Calculated properties

3C-SiC (F-43m), Gd on C's site by DD-RSH-CAM (remark: this charge state isn't settled) -> d_NN(Gd–C) at q = +1 2.47 Å, gadolinium displacement from the lattice site in the +1 charge state 0.89 Å, d_NN(Gd–C) at q = 0 2.47 Å, gadolinium displacement from the lattice site in the 0 charge state 0.88 Å